| compound | symmetry | system | theory | remark | result |
|---|---|---|---|---|---|
| Ag2MnCr2S6 | C2/m | - | r²SCAN+SOC | - | m_orb(Cr) for M ∥ b -0.019 Bohr magnetons; orbital moment of Cr with magnetisation in the [1 0 −0.05] direction -0.017 Bohr magnetons |
| 2H-barium nickelate | - | Ba_Ni | r²SCAN with HSE06 band edges | further charges may be stable | charge-state transition level (2+/1+) referenced to the VBM 1.55 eV; charge-state transition level (2+/1+) under the CBM 1.70 eV |
| Y5Cu4Au | P4/mmm | - | DFT-r2SCAN | - | principal EFG component V_zz at the Au site -7.76 ×10²¹ V/m²; η_Q(Au) 0.00; size of the Au NMR quadrupolar coupling C_Q 103 MHz; highest ν_NQR(Au) 51.3 MHz |
| zirconium diarsenide | Pnma, orthorhombic | - | r²SCAN+SOC | The undoped crystal's own electrons and holes change the coefficient by 10 μV/K or more up to 10²⁰ per cm³ at 300 K, up to 10²¹ at 600 K and up to 10²¹ at 900 K, and the second set's often at heavier doping and lower temperature too. Those values, of which some even have their sign reversed, hang on the overlap, and on giving electrons and holes the same relaxation time. r2SCAN can close a real gap. HSE06 gives these bands no gap | intrinsic S_cc(600 K) -14 μV K⁻¹; intrinsic S_cc(900 K) -13 μV K⁻¹ |
| Co₂GaAl | P4/mmm, tetragonal | - | r²SCAN+SOC | - | Co orbital moment for magnetization along the c axis 0.027 Bohr magnetons; m_orb(Co) for M ∥ a 0.035 Bohr magnetons |
| tetragonal PbTiO3 | P4mm | Pb on Ti's site | DFT-HSE06 | - | charge-state transition level (0/2-) referenced to the VBM 1.66 eV; charge-state transition level (0/2-) under the CBM 1.46 eV |
| Ba₂Au₂Zn₁₅ | R3̄m, rhombohedral | 197Au Mössbauer spectroscopy | DFT-r2SCAN | - | nuclear quadrupole splitting of Au 1.10 mm/s; principal EFG component V_zz at the Au site 10.3 ×10²¹ V/m²; η_Q(Au) 0.00 |
| CaIrSn₅ | P4/mmm, tetragonal | 193Ir Mössbauer spectroscopy | DFT-r2SCAN | - | nuclear quadrupole splitting of Ir 1.30 mm/s; principal EFG component V_zz at the Ir site 8.43 ×10²¹ V/m²; η_Q(Ir) 0.00 |
| LaAuZnAl₂ | I4̄m2, tetragonal | 197Au Mössbauer spectroscopy | DFT-r2SCAN | - | nuclear quadrupole splitting of Au -1.20 mm/s; principal EFG component V_zz at the Au site -11.3 ×10²¹ V/m²; η_Q(Au) 0.00 |
| Mg₃ZnO₄ | Cm, monoclinic | - | DFT-r2SCAN | - | root-mean-square displacement of Mg along one axis at 0 K 0.050 Å; root-mean-square displacement of Zn along one axis at 0 K 0.042 Å; root-mean-square displacement of O along one axis at 0 K 0.054 Å |
| Ti₂FeNiSb₂ | R3m, rhombohedral | electron carriers | HSE06+SOC | - | Seebeck coefficient α for a doping density of 1e+18/cm³ at 900 K -809 μV K⁻¹; Seebeck coefficient α for a doping density of 1e+19/cm³ at 900 K -647 μV K⁻¹; Seebeck coefficient α for a doping density of 1e+20/cm³ at 900 K -449 μV K⁻¹; Seebeck coefficient α for a doping density of 1e+21/cm³ at 900 K -250 μV K⁻¹ |
| RbK(O2)3 | C2/m | - | r²SCAN shifted to the HSE06 gap | - | refractive index at 589 nm 1.38; α at 589 nm (direct transitions only) 8.9 per μm |
| Sr₂Bi₂O₂Se₃ | C2/m, monoclinic | Se_O | r²SCAN with HSE06 band edges | further charges may be stable | charge-state transition level (0/2-) under the CBM 0.18 eV |
| lanthanum borogermanate stillwellite | P3₁, trigonal | - | GW (G₀W₀@r²SCAN) | - | theoretical band gap 7.12 eV |
| GaAl₂Sb₃ | Cc, monoclinic | V_Sb, 4a (0.12, 0.08, 0.37) | DD-RSH-CAM | further charges may be stable | charge-state transition level (1+/1-) referenced to the VBM 0.46 eV; charge-state transition level (1+/1-) under the CBM 1.18 eV; charge-state transition level (1-/3-) under the CBM 0.62 eV |
| MgTiCo₂ | Fm3̄m, cubic | - | DFT-r2SCAN | - | mean spins by Hirshfeld partitioning (Co) 1.06 μB |
| BaIn2As2 | P2/m | - | HSE06+SOC | - | thermopower S at 300 K (undoped, direction of third-highest electrical conductivity) -707 μV K⁻¹ |
| CaCeCu₂Ge₂ | P3̄m1, trigonal | - | DFT-r2SCAN | - | electron occupation of the 4f subshell per cerium atom 1.0 |
| Rb₂LiHgCl₅ | Cmc2₁, orthorhombic | - | r²SCAN+rVV10 | - | principal EFG component V_zz at the Li site -0.071 ×10²¹ V/m²; principal EFG component V_zz at the Hg site -20.9 ×10²¹ V/m²; η_Q(Hg) 0.53 |
| Y2Pd3AuGe4 | P-4m2 | 197Au Mössbauer spectrum | DFT-r2SCAN | - | nuclear quadrupole splitting of Au -0.43 mm/s; principal EFG component V_zz at the Au site -4.04 ×10²¹ V/m²; η_Q(Au) 0.00 |
| monolayer ZrS₂/IrTe₂ interface | - | - | r²SCAN+rVV10 | - | VL shift on addition of the two-dimensional layer 0.363 eV |
| CsAgIrCl6 | P312 | - | r²SCAN+rVV10 | - | size of the spin moment per silver atom with spin-orbit interaction included 0.02 Bohr magnetons; size of the spin moment per iridium atom with spin-orbit interaction included 0.11 Bohr magnetons; net spin moment μ_S from a spin-orbit calculation 0.25 μB per formula unit |
| reidite (ZrSiO4) | I41/a | Nb on Zr's site | DFT-HSE06 | - | charge-state transition level (0/1-) under the CBM 0.99 eV |
| Cs₂MnI₆ | Fm3̄m, cubic | - | DFT-r2SCAN | - | Curie temperature T_C 132 K; quadratic spin-wave dispersion coefficient 314 meV Å²; exchange constant A 1.1 pJ/m |
| SrAuScTe3 | P21/m | electrons | r²SCAN+SOC | The undoped crystal's own electrons and holes change the coefficient by 10 μV/K or more up to 10¹⁸ per cm³ at 300 K, up to 10¹⁹ at 600 K and up to 10¹⁹ at 900 K, and the second set's often at heavier doping and lower temperature too. Those values, of which some even have their sign reversed, hang on the gap, and on giving electrons and holes the same relaxation time. r2SCAN usually makes a gap too narrow. HSE06 gives these bands a gap of 0.57 eV | Seebeck coefficient α for a doping density of 1e+18/cm³ at 900 K 5 μV K⁻¹ |
| K3Ce3ZrS8 | R-3m | - | r²SCAN+rVV10 shifted to the HSE06 gap | - | theoretical blueshift of the absorption onset from the bandgap 0.13 eV; E_onset (direct absorption, α = 10/μm) 5.04 eV; α at 589 nm (direct transitions only) 0.00 per μm; ideal PCE at 0.5 μm absorber thickness (direct transitions only) 7.3 % |
| YTi₄Co₅ | P4/mmm, tetragonal | - | r²SCAN+SOC | - | Y orbital moment for magnetization along the c axis -0.007 Bohr magnetons |
| Ba₂Mn₂As₂O | C2/m, monoclinic | - | r²SCAN+SOC | - | orbital moment of Mn with magnetisation in the [1 0 0.81] direction 0.015 Bohr magnetons; m_orb(Mn) for M ∥ b 0.009 Bohr magnetons |
| MgMn₂S₄ | P2/m, monoclinic | - | DFT-r2SCAN | - | vibrational free energy at 298 K -1 meV per atom |
| Ta₃V₈Au | P3m1, trigonal | 197Au Mössbauer spectroscopy | DFT-r2SCAN | - | nuclear quadrupole splitting of Au 0.29 mm/s; principal EFG component V_zz at the Au site 2.69 ×10²¹ V/m²; η_Q(Au) 0.00 |
| thallium indium disulfide-III | - | - | r²SCAN+SOC | The undoped crystal's own electrons and holes change the coefficient by 10 μV/K or more up to 10¹⁸ per cm³ at 600 K and up to 10¹⁹ at 900 K, and the second set's often at heavier doping and lower temperature too. Those values hang on the gap, and on giving electrons and holes the same relaxation time. r2SCAN usually makes a gap too narrow. HSE06 gives these bands a gap of 0.82 eV | intrinsic S at 900 K -48 μV K⁻¹ |
| Bi₃AsS₃ | P2₁/m, monoclinic | - | r²SCAN+SOC | The undoped crystal's own electrons and holes change the coefficient by 10 μV/K or more up to 10¹⁹ per cm³ at 300 K, up to 10²⁰ at 600 K and up to 10²⁰ at 900 K, and the second set's often at heavier doping and lower temperature too. Those values hang on the gap, and on giving electrons and holes the same relaxation time. r2SCAN usually makes a gap too narrow. HSE06 gives these bands a gap of 0.05 eV | intrinsic thermopower along the most conductive direction at 900 K -10 μV K⁻¹; Seebeck coeff. (intrinsic, 2nd most conductive direction, 900 K) 31 μV K⁻¹ |